{"formula": "TiN (titanium nitride)", "sg": "Fm-3m", "case": "Mn_N defect", "xc": "PBEsol on r2SCAN geometries", "remark": "not checked against measurements", "solution energy (against bulk Mn and N2) [eV]": 7.59}
{"formula": "amorphous multicomponent oxide with In, Ga and Zn cations in a mole ratio of 3:1:1", "case": "O atom (bonded to 3 In; 2.37 Å from the defect) at interstitial H (charge +1; as a hydroxyl; nearest metals In at 2.5 Å, In at 2.8 Å, In at 2.9 Å, In at 3.1 Å and In at 3.1 Å)", "xc": "r2SCAN meta-GGA", "remark": "such values missed their lab check; a learned potential made the glass", "quadrupole coupling C_Q of ¹⁷O [MHz]": 6.08, "field-gradient asymmetry η": 0.22}
{"formula": "gaseous V(OMe)4⁺", "case": "singlet, cation of: tetramethoxovanadium", "xc": "ωB97X-D3(BJ)", "V-O distance (center to ligand) [Å]": 1.692, "smallest O-V-O angle [degrees]": 109, "largest O-V-O angle [degrees]": 110}
{"formula": "strontium gold silicide SrAuSi3", "sg": "I4mm", "case": "r2SCAN-relaxed structure", "xc": "r2SCAN + SOC", "ballistic conductance per area (across the (001) plane) [×10¹⁵ S/m²]": 0.171, "ballistic conductance per area (across the (100) plane) [×10¹⁵ S/m²]": 0.449, "ballistic conductance per area (across the (110) plane) [×10¹⁵ S/m²]": 0.461, "ballistic conductance per area (across the (101) plane) [×10¹⁵ S/m²]": 0.422, "ballistic conductance per area (across the (111) plane) [×10¹⁵ S/m²]": 0.445}
{"formula": "pristine monoclinic ZrO2(-111)", "case": "surface Zr atom (bonded to 6 O, and to F of the adsorbate; 1.6 Å below the adsorbate-free surface's top heavy atom; one of 3 alike) beside reacted NF3 (split into NO (with O from the slab, with no bond to the surface) and 3 × F (on Zr)), θ = 0.75 nm⁻²", "xc": "r2SCAN on r2SCAN+rVV10 geometries", "remark": "other products may be lower", "Bader charge of Zr (ground state) [e]": 2.66, "Bader charge of Zr (with the core hole, counting its charge) [e]": 2.72, "range of the initial-state Zr 3d5/2 shifts over the like atoms (highest less lowest) [eV]": 0.14}
{"formula": "amorphous InGaZnO4 (cooled at 270 K/ps)", "case": "O atom (bonded to 2 In, 1 Ga and 1 Zn; 3.92 Å from the defect) at interstitial H (charge +1; as a hydroxyl; nearest metals Zn at 2.4 Å, Zn at 2.5 Å, Ga at 2.6 Å, In at 2.8 Å and Zn at 2.8 Å)", "xc": "HSE06 on r2SCAN geometries", "remark": "such values missed their lab check; a learned potential made the glass; includes a lasting rearrangement of the glass", "quadrupole coupling C_Q of ¹⁷O [MHz]": 3.24}
{"formula": "5-layer stack of WSe2 in AbA CaC AcA CaC AcA stacking", "case": "stacking notation starts at the bottom, capitals mark anions", "xc": "r2SCAN+rVV10", "spacing between the facing atomic planes of layers 1 and 2 (from the bottom) [Å]": 3.281, "spacing between the facing atomic planes of layers 2 and 3 (from the bottom) [Å]": 3.261, "spacing between the facing atomic planes of layers 3 and 4 (from the bottom) [Å]": 3.261, "spacing between the facing atomic planes of layers 4 and 5 (from the bottom) [Å]": 3.268}
{"formula": "transition state of the gas-phase ligand exchange NiCp2 + Al(CH3)3 → Ni(CH3)Cp + Al(CH3)2Cp", "case": "triplet channel, reaction step 1 of 2", "xc": "ωB97X-D3(BJ)", "Ni-C distance (bond that the reaction breaks) [Å]": 2.12, "Ni-C Mayer bond order (bond that the reaction breaks)": 1.31, "Al-C distance (bond that the reaction breaks) [Å]": 1.99, "Al-C Mayer bond order (bond that the reaction breaks)": 1.00, "Ni-C distance (bond that the reaction forms) [Å]": 2.93, "Ni-C Mayer bond order (bond that the reaction forms)": 0.08}
{"formula": "clean InP(110) slab", "case": "O atom (bonded to P and 2 In of the surface) of reacted O3 (split into 3 × O (on In and P)), θ = 0.68 nm⁻²", "xc": "r2SCAN+rVV10", "remark": "other products may be lower", "bond length O-P (to the surface) [Å]": 1.58, "shortest bond length O-In (to the surface) [Å]": 2.21, "longest bond length O-In (to the surface) [Å]": 2.37, "height above the adsorbate-free surface's top heavy atom [Å]": -2.4}
{"formula": "Si (silicon)", "case": "Cu_i–In_Si complex, charge 0, atom: Si with 3 Si at 2.33 to 2.36 Å, 1 Cu at 2.41 Å and 1 In at 2.60 Å, 2.4 Å from the defect", "xc": "PBEsol ΔSCF on r2SCAN geometries", "remark": "such values missed their lab check; one k-point can split like atoms by about 0.3 eV; the frozen core may make Si's shifts 10 to 20% too large", "core-level Si 2p binding-energy shift (relative to the perfect crystal) [eV]": -0.25}
{"formula": "V_O in amorphous In-Ga-Zn-O (In:Ga:Zn = 1:1:2 at. ratio)", "case": "model 6 (162 atoms/cell)", "xc": "DD-PBE0 + transition-state theory with r2SCAN prefactors", "remark": "a learned potential made the glass; not checked against measurements", "log10 of the defect's diffusivity in cm²/s (at 100 °C, Fermi level at the conduction band minimum, with trapping at charge 0)": -25.9, "log10 of the defect's diffusivity in cm²/s (at 200 °C, Fermi level at the conduction band minimum, with trapping at charge 0)": -20.6, "log10 of the defect's diffusivity in cm²/s (at 300 °C, Fermi level at the conduction band minimum, with trapping at charge 0)": -17.1, "log10 of the defect's diffusivity in cm²/s (at 400 °C, Fermi level at the conduction band minimum, with trapping at charge 0)": -14.6}
{"formula": "process HfH2F(g) + e⁻ → HfH2(g) + F⁺(g) + 2e⁻", "xc": "PBE0-D3(BJ)//ωB97X-D3(BJ)", "remark": "not checked against measurements; a structure keeps a stray imaginary mode", "thermochemical threshold energy at 0 K [eV]": 24.43}